Simulation summary

CuSO4 (copper sulfate) [P-42c], (101) face, 3.9 Å film by DFT-PBEsol → average nearest-neighbor distance ⟨d_NN⟩ 1.562 angstrom, height difference between the highest and lowest nuclei in the film 2.096 angstrom, shortest interatomic distance 1.481 angstrom
LuSn2 [Cmcm] by DFT-PBEsol → computed energy gap 0.00 eV